First-principles data

DFT (r2SCAN) run on cubic SrTiO₃, carbon substituting for titanium finished: Q_Bader(C), q = +4 = 2.30 e, Q_Bader(C), q = 0 = 2.31 e
hybrid DFT (HSE06) run on C on B's site beside P on N's site in free-standing monolayer h-BN (remark: such sites, shapes and spins missed their lab check) finished: net atomic charge of C from Bader analysis, charge state -1 = 0.00 e, nearest-neighbor P–C distance in charge state -1 = 1.85 Å, net atomic charge of P from Bader analysis, charge state -1 = 0.10 e
DFT (r2SCAN) run on cubic CdS (space group F4̄3m), carbon substituting for cadmium finished: Q_Bader(C), q = +2 = -0.41 e, Q_Bader(C), q = +1 = -0.30 e, Q_Bader(C), q = 0 = -0.53 e
DFT (r2SCAN) run on sellaite (MgF₂), carbon at an interstitial site (remark: the guest may have taken a host atom's site) finished: Q_Bader(C), q = -3 = -2.28 e